Calculated properties

Calculations on Ag2GeTe4Zn (No. 7) with r2SCAN+rVV10 yield a ΔEf of -0.18 eV/atom. Calculations on LuNiC2 (Cm) with r2SCAN yield a ΔEf of -0.41 eV/atom. With r2SCAN, we obtain for La2BiO2 (I4/mmm) a ΔEf of -2.93 eV/atom. Calculations on H6P6Si22Zn (No. 148) with r2SCAN yield a ΔEf of -0.01 eV/atom. With r2SCAN, we obtain for GeHRuY (No. 129) a ΔEf of -0.73 eV/atom. Calculations on Al2FeSi (No. 136) with r2SCAN yield a ΔEf of -0.15 eV/atom. With r2SCAN, we obtain for KLuMg6S8 (No. 164) a ΔEf of -1.76 eV/atom. Calculations on OSeSrZn (No. 186) with rev-vdW-DF2 yield a ΔEf of -1.88 eV/atom. With r2SCAN, we obtain for AlAsSi (No. 31) a ΔEf of -0.38 eV/atom. Calculations on Cs8F30H2Hf5O2 (No. 2) with r2SCAN+rVV10 yield a ΔEf of -3.36 eV/atom. Calculations on AlP2RbSi7 (No. 11) with HSE06 yield a ΔEf of -0.20 eV/atom. With HSEsol, we obtain for AgCl4Cu2Rb (No. 23) a ΔEf of -1.00 eV/atom. With r2SCAN, we obtain for Sc2Zr6TiC9 (P-31m) a ΔEf of -0.84 eV/atom. With r2SCAN+rVV10, we obtain for NbSe3Tl (No. 62) a ΔEf of -0.76 eV/atom. With r2SCAN, we obtain for Nb3O8Sc (No. 115) a ΔEf of -2.99 eV/atom. With r2SCAN, we obtain for CaNa3Si8 (No. 115) a ΔEf of 0.01 eV/atom. Calculations on Zr2PdPtSn2 (P-4m2) with r2SCAN yield a ΔEf of -1.01 eV/atom. Calculations on B6Ra (No. 221) with r2SCAN yield a ΔEf of -0.41 eV/atom. Calculations on Sb3Te5Y4 (No. 25) with r2SCAN+rVV10 yield a ΔEf of -1.33 eV/atom. With BEEF-vdW, we obtain for Ag2AsGaHg2Se6 (No. 8) a ΔEf of -0.18 eV/atom. With HSE06, we obtain for InMoO3 (No. 148) a ΔEf of -1.58 eV/atom. With r2SCAN, we obtain for silica (No. 190) a ΔEf of -3.02 eV/atom. As measured, SiO2 (alpha quartz, P3121) has a formation enthalpy of -910.7 kJ/mol (single crystal, 298.15 K). Calculations on Al3CuLi2Pt2Ti3 (No. 44) with B3LYP yield a ΔEf of -0.81 eV/atom. Calculations on technetium carbide (No. 187) with r2SCAN yield a ΔEf of 0.06 eV/atom. Calculations on Mo6S8Zr (No. 2) with r2SCAN yield a ΔEf of -0.98 eV/atom. Calculations on AlLiP2S6 (No. 163) with HSE06+D3 yield a ΔEf of -0.79 eV/atom. Calculations on CoPd3 (Pm-3m) with r2SCAN yield a ΔEf of 0.01 eV/atom. With r2SCAN+rVV10, we obtain for GaInK2Sn4 (No. 4) a ΔEf of -0.27 eV/atom. Calculations on CsHgS2ScSe (No. 63) with HSEsol yield a ΔEf of -1.34 eV/atom. With r2SCAN, we obtain for GaSn9 (No. 82) a ΔEf of 0.02 eV/atom. Calculations on CdO3V (No. 63) with r2SCAN+U yield a ΔEf of -2.04 eV/atom. Calculations on PS4Sc5 (No. 87) with r2SCAN yield a ΔEf of -2.06 eV/atom.